At the PBEsol level, Hf2RuRh (space group P4/mmm) shows a DOS within ~0.2 eV of EF of 0.695 states/eV per atom, an avg. Fermi velocity vF of 4.161 10⁵ m/s, a shear modulus (VRH average) of 63.22 GPa, an E_Hill of 171.9 GPa, an elastic modulus C11 of 282.9 GPa and an elastic modulus C12 of 157.1 GPa.

According to SevenNet-l3i5 (machine-learned potential), Pb3SnO (space group Pm-3m) has a heat of formation of -0.26 eV atom⁻¹.

According to HSE06, the (110) surface of half-Heusler VRuSb (space group F-43m) (10.6 Å film) (remark: doubtful: it includes the strain energy of another functional's geometry) has an E_surf of 1.90 J/m2.

At the r2SCAN level, the (100) CoGaGe surface (space group P4/nmm) (11.8 Å film) shows an E_surf of 1.35 J/m2.

At the DD-r²SCANH level, a neutral mercury antisite on the tellurium site (Hg_{Te}) (next to 3 Cd and 1 Zn) in Cd4HgZnTe6 (space group R3) (24-atom cell) shows a calculated largest eigenvalue gap in the neighborhood of the Fermi level of 0.911 eV and a calculated energy gap between occupied and unoccupied states of 0.911 eV.

At the EAM (force field) level, TaPt3Ni (space group C2/c) shows a mean atomic volume of 14.6 Å³ per atom.

According to HSE06, V2Se3 (space group P21/m) has a calculated VBM–CBM gap of 0.00 eV.

At the PBEsol level, the (11-20) surface of Ir3Co (space group R-3m) (5.4 Å film) shows a work function Φ of 5.01 eV.

According to r2SCAN, a sheet of WSTe has an ionization potential (IP) of 5.13 eV.

According to BEEF-vdW, the (001) Zr5S2 surface (space group C2/c) (9.6 Å film) (remark: doubtful: it includes the strain energy of another functional's geometry) has an E_surf of 1.65 J/m2.

At the r2SCAN level, a neutral vacancy on the tantalum sublattice (v_{Ta}) (site 2 of 2) in Ta2NbV3N6 (space group P-6) (36-atom cell, from the pure elements) shows a ΔEf of 4.83 eV.

According to r2SCAN, Zr3VMo2Ge4 (space group Amm2) has a mean atomic volume of 17.1 Å³ per atom.

According to r2SCAN, the (010) surface of In4GaAs4Sb (space group Cm) (8.6 Å film) has a calculated min. direct gap of 1.194 eV.

At the HSE06 level, a neutral vacancy on the rhodium sublattice (V_{Rh}) in a sheet of RhGaSe3 (20-atom cell, from the pure elements) (remark: doubtful: it includes the strain energy of another functional's geometry) shows a ΔEf of 3.34 eV.

At the rVV10 level, a neutral interstitial lithium atom (Li_{i}) in ordered SnSSe0.75Te0.25 (space group Pm) (24-atom cell) shows a DOS within ~0.4 eV of EF of 0.243 states/eV per atom.

According to vdW-DF2, the (100) ordered In0.8Ga0.2P0.8As0.2 surface (space group I-4m2) (4.1 Å film) (remark: doubtful: it includes the strain energy of another functional's geometry) has an E_surf of 0.47 J/m2.